First-principles data

r²SCAN+rVV10 gives triclinic AuSe₄S₂Cl₂ (No. 2) a sizes of spin moments (with spin-orbit coupling, Au) of 0.32 μB.
r2SCAN predicts that monoclinic K₂Rh₂NpS₆ (No. 12) has a sizes of spin moments (with spin-orbit coupling, Np) of 2.73 μB.
r2SCAN gives monoclinic FeNi₆Pt₂ (No. 12) a sizes of spin moments (with spin-orbit coupling, Fe) of 3.17 μB, a sizes of spin moments (with spin-orbit coupling, Ni) of 0.81 μB, a sizes of spin moments (with spin-orbit coupling, Pt) of 0.27 μB and a net spin moment (with spin-orbit coupling) of 8.04 μB per formula unit.
r²SCAN+rVV10 gives Rb3Bi2PuTe6 (C2/m) a sizes of spin moments (with spin-orbit coupling, Pu) of 4.79 μB.
r2SCAN predicts that Ta8Mn (I4/mmm) has a sizes of spin moments (with spin-orbit coupling, Mn) of 2.93 μB and a net spin moment (with spin-orbit coupling) of 1.92 μB per formula unit.
r²SCAN+U predicts that orthorhombic CoPdPt₂O₆ (No. 65) has a sizes of spin moments (with spin-orbit coupling, Co) of 2.66 μB.
r2SCAN predicts that monoclinic Li₂PuSbSe₄ (No. 10) has a sizes of spin moments (with spin-orbit coupling, Pu) of 4.62 μB.
r²SCAN+rVV10 predicts that rhombohedral Li₄Np₃Se₈ (No. 166) has a sizes of spin moments (with spin-orbit coupling, Np) of 2.86 μB.
r²SCAN+rVV10 predicts that KBeTiTe3 (P21/m) has a sizes of spin moments (with spin-orbit coupling, Ti) of 0.91 μB and a net spin moment (with spin-orbit coupling) of 1.00 μB per formula unit.
r²SCAN+U gives trigonal CePu₂O₆ (No. 164) a sizes of spin moments (with spin-orbit coupling, Pu) of 3.48 μB.
r²SCAN+U predicts that monoclinic Li₃Tl₂NiO₆ (No. 12) has a sizes of spin moments (with spin-orbit coupling, Ni) of 0.99 μB.
r2SCAN gives tetragonal TaMn₂Fe₅ (No. 139) a sizes of spin moments (with spin-orbit coupling, Ta) of 0.49 μB and a sizes of spin moments (with spin-orbit coupling, Mn) of 3.43 μB.
r2SCAN gives tetragonal HfCo₂RuB (No. 123) a sizes of spin moments (with spin-orbit coupling, Co) of 0.91 μB.
r²SCAN+U gives trigonal RbGaUCl₆ (No. 163) a sizes of spin moments (with spin-orbit coupling, U) of 1.78 μB and a net spin moment (with spin-orbit coupling) of 1.90 μB per formula unit.
r2SCAN predicts that orthorhombic Yb₃Cu₄Si₄ (No. 71) has a sizes of spin moments (with spin-orbit coupling, Yb) of 0.27 μB and a net spin moment (with spin-orbit coupling) of 0.62 μB per formula unit.
r²SCAN+rVV10 predicts that monoclinic Tl₂CmP₂S₇ (No. 12) has a sizes of spin moments (with spin-orbit coupling, Cm) of 6.56 μB.
r²SCAN+rVV10 gives triclinic KLi₂OsBr₈ (No. 2) a sizes of spin moments (with spin-orbit coupling, Os) of 1.56 μB.
r²SCAN+U+rVV10 predicts that tetragonal Tl₂VCl₄ (No. 139) has a sizes of spin moments (with spin-orbit coupling, V) of 2.45 μB.
r²SCAN+rVV10 predicts that rhombohedral Rb₃NpPu₃S₈ (No. 166) has a sizes of spin moments (with spin-orbit coupling, Np) of 3.04 μB, a sizes of spin moments (with spin-orbit coupling, Pu) of 4.51 μB and a net spin moment (with spin-orbit coupling) of 17.44 μB per formula unit.
r²SCAN+rVV10 gives orthorhombic Ba₂MnPaS₅ (No. 36) a sizes of spin moments (with spin-orbit coupling, Mn) of 4.05 μB and a sizes of spin moments (with spin-orbit coupling, Pa) of 0.81 μB.
r2SCAN gives monoclinic Cr₃Sn₂Se₆ (No. 12) a sizes of spin moments (with spin-orbit coupling, Cr) of 3.24 μB and a net spin moment (with spin-orbit coupling) of 10.05 μB per formula unit.
r2SCAN predicts that monoclinic Ta₃Fe (No. 11) has a sizes of spin moments (with spin-orbit coupling, Fe) of 0.58 μB and a net spin moment (with spin-orbit coupling) of 0.27 μB per formula unit.
r2SCAN predicts that tetragonal TaV₄Mn₅ (No. 123) has a sizes of spin moments (with spin-orbit coupling, V) of 1.95 μB.
r2SCAN gives cubic HfNi₄Ir (No. 216) a sizes of spin moments (with spin-orbit coupling, Ni) of 0.39 μB, a sizes of spin moments (with spin-orbit coupling, Ir) of 0.26 μB and a net spin moment (with spin-orbit coupling) of 1.43 μB per formula unit.